* BiAsSe2Te, sheet, keeping the BiSbSe2Te lattice: PBE E_vac − E_CBM 5.18 eV
* PtPdS4, sheet, strained -1.5% along both in-plane axes: PBE E_vac − E_CBM 5.06 eV
* aluminum oxychloride, sheet: PBEsol E_vac − E_CBM 1.95 eV
* GeBi2S4, sheet: SCAN (remark: doubtful) E_vac − E_CBM 6.19 eV